compound & system & method & remark & In 1s XPS binding energy shift (initial-state approximation) referenced to the mean of all In sites in the defect-free film [eV] & initial-state contribution to the In 1s binding energy shift, referenced to the same atom with no defect present [eV] \\
\hline
amorphous indium zinc oxide with an atomic In:Zn ratio of 1:2 & In atom (bonded to 6 O; 3.40 Å from the defect) at an O vacancy with two H 4.1 and 4.2 Å away (charge 0; as two H on metals; the missing O was bonded to 4 In; the metals nearest to the vacant site are In at 2.3 Å, In at 2.6 Å, In at 2.6 Å, In at 2.8 Å and Zn at 3.0 Å) & r2SCAN & not checked against measurements; a learned potential made the glass; with the core hole its sign may differ & -0.17 & -0.16 \\
amorphous In-Zn oxide (In:Zn = 5:1) & In atom (bonded to 5 O; 3.75 Å from the defect) at an O vacancy (charge 0; the missing O was bonded to 2 In and 1 Zn; nearest metals Zn at 1.7 Å, In at 2.1 Å, In at 2.5 Å, Zn at 2.7 Å and In at 3.0 Å) & r2SCAN & not checked against measurements; a learned potential made the glass; it may ionize in a larger cell; with the core hole its sign may differ & 0.19 & -0.17 \\